| compound | space group | system | method | WF [eV] |
|---|---|---|---|---|
| HfSeTe | P3m1 | sheet, 1 layer | PBE+D3(BJ) | 4.78 |
| TaMn2Al(110) surface | Fm-3m | 8.4 Å film | DFT (PBE) | 4.67 |